Calculated properties

Q: What does r2SCAN ΔSCF on r2SCAN+rVV10 geometries give for a C atom (bonded to H, 2 C and Ru; one of 7 alike) of intact adsorbed Ru(EtCp)2 on Ru(0001), with a quarter layer of O in hcp hollows (2×2) (coverage 0.99 per nm²) (remark: not checked against measurements)?
A: The initial-state part of the C 1s shift (relative to C bonded to H, 2 C and Ru in gaseous Ru(EtCp)2, a mean over 7 such atoms, after adding the adsorbate-free surface's work function) is 1.39 eV.

Q: What does transition-state theory on HSE06-D3(BJ) on r2SCAN+rVV10 geometries give for one He atom on free-standing monolayer 1H-MoS2 with a vacancy of one Mo and three of its S neighbours (cut from the upper face) (remark: not checked against measurements; the defect has reconstructed, with an atom moved to another site; rough, by a factor of ten or more; no tunnelling)?
A: The base-10 logarithm of the membrane-crossing rate per opening in s⁻¹ from the gas phase at 1 bar and 25 °C is -28.2 and the base-10 logarithm of the membrane-crossing rate per opening in s⁻¹ from the gas phase at 1 bar and 400 °C is -8.7.